Within LDA, ordered Si₀.₅Ge₀.₁₂₅Sn₀.₃₇₅ (space group P2, #3) is found to have a density of states within about 0.4 eV of the Fermi level of 0.076 states/eV per atom.